Computed values

supported Au_6 cluster on NH2- and NH-covered β-Si3N4(10-10) (4.5 and 4.5 per nm², respectively), lowest form found, unreacted with the surface by PBEsol (remark: the same calculation in r2SCAN+rVV10 missed its lab check; may include a change of the surface itself) → binding energy per atom relative to isolated adatoms (positive = bound) 1.50 eV, detachment energy of one atom to an isolated adatom 2.21 eV
layered hexagonal AlN co-doped with 8.33 cat% Mg and 8.33 cat% Hf, held flat, clamped to the wurtzite phase's (0001) plane at +3% biaxial strain, one quasi-random Al40Mg4Hf4N48 cell by r2SCAN+rVV10 (remark: not checked against measurements) → lattice constant a 3.266 angstrom, unit-cell edge c 4.324 angstrom